Compound & Symmetry & Method & Remark & ΔE$_{mix}$ vs. P4/mmm TiZn and P4/mmm HfZn [meV per atom] \\
\hline
ordered Hf$_{0.75}$Ti$_{0.25}$Zn & Im-3m & LDA & doubtful: it includes the strain energy of another functional's geometry & 13.98 \\
ordered Hf$_{0.25}$Ti$_{0.75}$Zn & I4/mmm & PBEsol+SOC & doubtful: it includes the strain energy of another functional's geometry & 18.13 \\